{"compound": "a-InGaZnO4 (cooling rate 3 K/ps)", "system": "O atom (bonded to 1 In, 1 Ga and 2 Zn at 1.84 to 2.20 Å), quenched sample no. 8, free of defects", "method": "LAK on r²SCAN geometries", "remark": "such values missed their lab check; a learned potential made the glass", "C_Q(¹⁷O) [MHz]": 3.64}